Simulation summary

Compound, Case, Method, Remark, Onset of the O K-edge absorption (where the cross-section reaches 0.25 Mb) [eV], Centroid of the O K-edge absorption (over 528 to 548 eV) [eV], Peak energy of the O K-edge absorption (1st of 4 peaks) [eV], Peak energy of the O K-edge absorption (2nd of 4 peaks) [eV], Peak energy of the O K-edge absorption (3rd of 4 peaks) [eV], Peak energy of the O K-edge absorption (4th of 4 peaks) [eV]
a-InGaZnO4, "O atom (neighbours Zn at 1.84 Å (which has 4 O), Ga at 1.91 Å (5 O), In at 2.15 Å (6 O)), defect-free quenched configuration #1, spectral broadening 1 eV, measured ZnO peak used as the energy calibration standard", r²SCAN with a full core hole, such values missed their lab check; a learned potential made the glass, 531.78, 538.60, 534.1, 535.7, 537.5, 539.3